Relaxed structures from a DFT study of acetic acid adsorbed on hydroxylated tetragonal SrTiO3(001), SrO-ended, with 3.3 OH that bridge two Sr and 3.3 lattice OH per nm²

They can include metastable forms and reference structures, such as a clean host or a free molecule. Learned potentials proposed many of the starting structures, and made any amorphous part.

A slab (C2H20O66Sr24Ti16), relaxed in r2SCAN+rVV10 with the first 52 atoms held:
128
Lattice="11.0046 0 0 0 11.0046 0 0 0 34" pbc="T T F"
H 7.202 3.811 5.001
H 1.052 4.454 5.002
H 1.699 9.312 5
H 6.559 9.95 5.001
O 7.132 3.881 5.954
O 1.125 4.382 5.954
O 1.627 9.383 5.953
O 6.628 9.88 5.954
H 8.071 2.937 6.75
H 2.567 8.441 6.75
H 5.689 10.823 6.749
H 0.185 5.322 6.752
O 5.189 0.32 7.47
O 8.568 2.433 7.471
O 10.689 5.822 7.472
O 3.065 7.939 7.47
Sr 2.659 0.046 7.571
O 10.838 0.168 7.592
O 2.918 2.586 7.591
Sr 0.096 2.71 7.569
Sr 5.461 2.849 7.569
Sr 2.797 5.41 7.571
Sr 8.16 5.549 7.572
O 5.336 5.67 7.591
O 8.421 8.091 7.593
Sr 5.598 8.211 7.57
Sr 10.963 8.352 7.569
Sr 8.299 10.91 7.571
O 6.912 4.096 9.231
O 1.341 4.164 9.23
O 1.41 9.598 9.231
O 6.843 9.667 9.232
Ti 10.989 0.018 9.427
O 6.875 1.38 9.446
Ti 2.769 2.735 9.428
O 9.629 4.127 9.438
Ti 5.487 5.519 9.428
O 1.373 6.882 9.445
Ti 8.273 8.237 9.431
O 4.128 9.629 9.438
Ti 5.491 0.014 9.511
O 1.373 1.379 9.488
Ti 8.268 2.739 9.513
O 4.128 4.127 9.488
Ti 10.993 5.516 9.513
O 6.875 6.882 9.488
Ti 2.765 8.243 9.513
O 9.63 9.63 9.49
O 4.135 1.363 9.721
O 9.615 1.387 9.721
O 4.112 6.889 9.72
O 9.636 6.866 9.723
Sr 2.692 0.039 11.438
Sr 8.293 0.004 11.43
Sr 0.065 2.72 11.447
Sr 5.458 2.798 11.447
O 2.604 2.897 11.427
O 8.068 2.858 11.436
O 0.149 5.375 11.42
Sr 2.784 5.444 11.428
O 5.672 5.358 11.426
Sr 8.206 5.513 11.441
Sr 5.509 8.223 11.43
Sr 10.995 8.306 11.441
O 2.579 8.393 11.409
O 0.133 10.851 11.438
O 5.7 10.877 11.44
O 8.103 8.428 11.467
O 4.079 6.848 13.141
O 4.11 1.309 13.155
O 9.562 1.352 13.166
O 9.592 6.86 13.198
O 4.15 4.097 13.344
O 9.652 4.112 13.316
Ti 0.016 5.552 13.345
Ti 2.781 8.274 13.336
Ti 8.241 8.303 13.324
O 4.159 9.556 13.288
Ti 5.504 0.031 13.388
O 1.349 1.413 13.362
Ti 2.804 2.735 13.446
Ti 8.297 2.801 13.368
Ti 5.486 5.525 13.435
O 1.331 6.91 13.381
O 6.86 6.921 13.398
O 9.664 9.584 13.434
Ti 10.989 0.046 13.453
O 6.812 1.394 13.595
O 6.931 4.119 13.611
O 1.366 4.188 13.622
O 1.437 9.629 13.625
O 6.933 9.666 13.639
Sr 2.624 0.05 15.336
O 10.879 0.22 15.279
O 2.939 2.581 15.28
Sr 0.166 2.765 15.328
Sr 2.811 5.425 15.286
O 5.312 5.623 15.26
Sr 8.197 5.553 15.288
O 3.014 7.943 15.35
Sr 5.518 8.23 15.292
Sr 10.988 8.359 15.302
O 5.09 10.825 15.348
Sr 8.322 0.152 15.384
O 8.672 2.64 15.366
O 10.72 5.789 15.373
O 8.409 8.011 15.421
Sr 5.545 2.926 15.453
H 5.629 0.262 16.096
H 8.142 3.079 16.119
H 0.226 5.326 16.115
H 2.551 8.448 16.103
H 8.288 8.569 16.226
O 6.533 1.158 16.878
O 7.293 4.08 16.945
O 1.185 4.435 16.928
O 1.639 9.358 16.906
O 8.326 9.682 17.478
O 6.288 8.778 17.584
H 6.544 1.037 17.829
H 7.297 3.754 17.845
H 1.1 4.517 17.879
H 1.699 9.28 17.859
C 7.236 9.427 18.085
C 7.101 9.915 19.509
H 6.067 10.18 19.724
H 7.772 10.749 19.705
H 7.375 9.096 20.178

A slab (H16O64Sr24Ti16), relaxed in r2SCAN+rVV10 with the first 52 atoms held:
120
Lattice="11.0046 0 0 0 11.0046 0 0 0 30" pbc="T T F"
H 7.202 3.811 5.001
H 1.052 4.454 5.002
H 1.699 9.312 5
H 6.559 9.95 5.001
O 7.132 3.881 5.954
O 1.125 4.382 5.954
O 1.627 9.383 5.953
O 6.628 9.88 5.954
H 8.071 2.937 6.75
H 2.567 8.441 6.75
H 5.689 10.823 6.749
H 0.185 5.322 6.752
O 5.189 0.32 7.47
O 8.568 2.433 7.471
O 10.689 5.822 7.472
O 3.065 7.939 7.47
Sr 2.659 0.046 7.571
O 10.838 0.168 7.592
O 2.918 2.586 7.591
Sr 0.096 2.71 7.569
Sr 5.461 2.849 7.569
Sr 2.797 5.41 7.571
Sr 8.16 5.549 7.572
O 5.336 5.67 7.591
O 8.421 8.091 7.593
Sr 5.598 8.211 7.57
Sr 10.963 8.352 7.569
Sr 8.299 10.91 7.571
O 6.912 4.096 9.231
O 1.341 4.164 9.23
O 1.41 9.598 9.231
O 6.843 9.667 9.232
Ti 10.989 0.018 9.427
O 6.875 1.38 9.446
Ti 2.769 2.735 9.428
O 9.629 4.127 9.438
Ti 5.487 5.519 9.428
O 1.373 6.882 9.445
Ti 8.273 8.237 9.431
O 4.128 9.629 9.438
Ti 5.491 0.014 9.511
O 1.373 1.379 9.488
Ti 8.268 2.739 9.513
O 4.128 4.127 9.488
Ti 10.993 5.516 9.513
O 6.875 6.882 9.488
Ti 2.765 8.243 9.513
O 9.63 9.63 9.49
O 4.135 1.363 9.721
O 9.615 1.387 9.721
O 4.112 6.889 9.72
O 9.636 6.866 9.723
Sr 2.704 0.05 11.436
Sr 0.054 2.712 11.418
Sr 5.454 2.799 11.44
O 2.611 2.886 11.431
O 8.138 2.947 11.442
O 0.098 5.329 11.428
O 5.661 5.346 11.435
Sr 2.786 5.445 11.424
Sr 8.214 5.549 11.443
Sr 5.562 8.211 11.43
Sr 10.97 8.308 11.431
O 2.623 8.443 11.416
O 8.105 8.4 11.441
O 5.626 10.844 11.433
O 0.144 10.853 11.435
Sr 8.289 10.94 11.442
O 4.148 1.398 13.216
O 9.661 1.452 13.155
O 4.14 6.912 13.159
O 9.692 6.903 13.167
O 6.896 1.35 13.324
O 1.433 6.863 13.297
Ti 2.748 8.241 13.322
Ti 10.969 0.011 13.435
O 1.404 1.339 13.375
Ti 2.726 2.741 13.435
Ti 8.209 2.702 13.36
O 4.1 4.15 13.371
Ti 5.506 5.507 13.438
Ti 10.987 5.499 13.355
O 6.904 6.857 13.376
O 4.104 9.663 13.419
O 9.592 9.661 13.382
Ti 5.471 10.988 13.352
O 1.32 4.116 13.521
Ti 8.282 8.197 13.466
O 6.886 4.071 13.645
O 9.609 4.206 13.608
O 1.385 9.581 13.627
O 6.82 9.641 13.655
Sr 2.775 5.477 15.144
Sr 2.643 0.072 15.283
O 10.819 0.157 15.275
O 2.79 2.703 15.326
Sr 10.942 2.685 15.263
Sr 5.381 2.838 15.303
O 5.341 5.667 15.274
O 8.451 8.049 15.298
Sr 5.575 8.177 15.29
Sr 10.992 8.374 15.316
Sr 8.261 10.845 15.336
O 5.204 0.323 15.397
O 8.413 2.328 15.358
O 0.22 5.894 15.384
O 3.042 7.957 15.372
Sr 8.147 5.42 15.454
H 7.956 2.843 16.094
H 10.808 5.327 16.113
H 2.567 8.465 16.103
H 5.668 10.802 16.121
O 6.933 3.733 16.945
O 10.015 4.306 16.912
O 1.662 9.425 16.921
O 6.574 9.812 16.927
H 7.254 3.639 17.842
H 10.014 4.38 17.867
H 1.75 9.351 17.872
H 6.498 9.895 17.879
